First-principles data

When an O atom (bonded to 3 In and 1 Ga; 3.76 Å from the defect) at an O vacancy (charge +2; the missing O was bonded to 1 In and 2 Ga; nearest metals Ga at 2.1 Å, In at 2.4 Å, Ga at 2.6 Å, In at 3.3 Å and In at 3.3 Å) in amorphous In-Ga oxide (In:Ga = 2:1) is calculated with r2SCAN (remark: such values missed their lab check; a learned potential made the glass), the quadrupole coupling C_Q of ¹⁷O is -1.89 MHz and the field-gradient asymmetry η is 0.49.
We ran LDA on In-doped layered hexagonal Al0.67Sc0.33N (12.5% of cation sites, layers held flat) (stress-free, one quasi-random Al26Sc16In6N48 cell) (remark: not checked against measurements) and found that its lattice constant a is 3.459 Å and its lattice constant c is 4.326 Å.
We ran ωB97M-V//ωB97X-D3(BJ) on the gas-phase dissociative ionization e⁻ + BF3(NCMe) → BF3⁺ + MeCN + 2 e⁻ (NCMe: acetonitrile) (remark: not checked against measurements; unsure, as CCSD(T) disagrees) and found that its thermochemical threshold energy at 0 K is 15.53 eV.
When the reaction [C6H7N]* + MoO2Cl2 → [C6H7N]·MoO2Cl2 at a full inhibitor layer of aniline (bound by aniline → aniline*; 0.9 per nm²) on amorphous Al2O3 with 7.2 F per nm² (1.11 nm² cell, gas at 10 Pa) is calculated with transition-state theory on optB88-vdW//r²SCAN+rVV10 (remark: not checked against measurements; one patch of a glass that a learned potential made; the slab has a lower form; with estimated vibrations), the Arrhenius activation energy of the reaction from the adsorbed state (400 °C) is 1.48 eV, the log10 of the rate constant of the reaction from the adsorbed state in s⁻¹ (400 °C) is 2.2, the log10 of the reverse rate constant in s⁻¹ (400 °C) is 12.7, the Arrhenius activation energy of desorption of the gaseous product (400 °C) is 1.05 eV, the log10 of the rate constant of desorption of the gaseous product in s⁻¹ (400 °C) is 10.4 and the log10 of the reaction probability per collision (400 °C) is -10.5.
We ran r2SCAN on bcc Mo(100) roughened by 0.5 monolayer of its own atoms on random lattice sites and then with 3.8 Cl atoms per nm², deposited at random and annealed (mean of 2 samples, 159 Å² surface cell) (remark: the bare face reconstructs in this cell) and found that its mean Mo-Cl bond length between added atoms and the substrate is 2.53 Å.
When Si on Mo's site paired with one Mo vacancy in Mo5Si3 [I4/mcm] is calculated with r2SCAN (remark: this method missed its lab check on diffusion in compounds), the migration barrier (along c) is 2.53 eV, the activation energy of diffusion, formation plus migration (along c, stoichiometric crystal at 300 °C) is 5.56 eV and the migration barrier counted from the lowest metastable state on its path (along c) is 2.13 eV.
When the aqueous reaction HCl + In(OH)2(NH2)(H2O) → NH3 + InCl(OH)2(H2O) (undissociated molecules at 1 mol/L in pure water, no explicit solvent) is calculated with DLPNO-CCSD(T)/CBS//B3LYP-D4 plus ωB97M-V/SMD solvation (remark: checked against only a few measurements), the Gibbs energy of reaction at 25 °C is -53.9 kJ/mol.
We ran rev-vdW-DF2 on C2H5 adsorbed on (111)-oriented, Al/Sc-terminated Al3Sc after predeposition of 13.8 Al atoms per nm² (1.16 nm² cell) and found that its net Bader charge on the adsorbate is -0.69 e, its work function change on adsorption is -0.05 eV and its highest harmonic wavenumber of the adsorbate is 2967 cm-1.